First-principles data

reaction Co(acac)3(g) + 2 SiH3N(CH3)2(g) → CoSi2(s) + 2 HN(CH3)2(g) + 2 CH3CCH(g) + 3 CH2CO(g) + 3 CO(g) + 11/2 H2(g), acac: acetylacetonate; ωB97M-V with measured sublimation enthalpies and rev-vdW-DF2's formation energy of the solid (remark: this method missed its lab check); enthalpy of reaction at 298 K: 9.81 eV